Relaxed structures from a DFT study of a free-standing (100) film of 6 cation layers cut from polar orthorhombic (Pca21) HfO2; polar axis c, with 1 NH3 taken up on each face per 25 Å² cell

They can include metastable forms, forms that only their symmetry keeps from distorting, and reference structures, such as a clean host or a free molecule. Many lattices were held, and may come from another functional. Learned potentials proposed many of the starting structures, and made any amorphous part.

A film (6 H, 12 Hf, 2 N and 24 O atoms), relaxed in r2SCAN+rVV10:
44
Lattice="5.0147 0 0 0 5.0381 0 0 0 32.4" pbc="T T F"
H 2.409 0.332 7.015
H 3.5 4.255 7.465
N 2.799 4.892 7.819
H 1.35 1.624 8.164
O 2.076 2.333 8.177
O 0.282 0.543 8.476
Hf 1.311 3.986 9.172
Hf 3.649 1.3 9.33
O 4.549 3.135 9.71
O 2.315 0.109 10.495
O 2.305 2.623 10.738
O 4.691 0.579 11.103
Hf 3.666 3.848 11.681
Hf 1.338 1.323 12.037
O 0.321 3.12 12.527
O 2.704 0.042 13.07
O 2.67 2.566 13.313
O 0.335 0.594 13.769
Hf 1.321 3.83 14.315
Hf 3.663 1.3 14.653
O 4.661 3.102 15.175
O 2.297 0.041 15.68
O 2.32 2.558 15.938
O 4.664 0.565 16.383
Hf 3.67 3.824 16.943
Hf 1.324 1.289 17.274
O 0.31 3.064 17.797
O 2.67 0.027 18.278
O 2.64 2.526 18.648
O 0.287 0.507 18.974
Hf 1.271 3.833 19.558
Hf 3.662 1.228 19.942
O 4.772 2.906 20.468
O 2.422 4.898 20.87
O 2.503 2.327 21.509
O 4.864 0.308 21.566
Hf 3.809 3.732 22.251
Hf 1.33 1.077 22.616
O 0.201 2.708 23.224
O 2.739 4.932 23.478
N 0.319 0.327 24.603
H 4.311 0.398 24.556
H 0.573 4.387 24.73
H 0.662 0.871 25.385
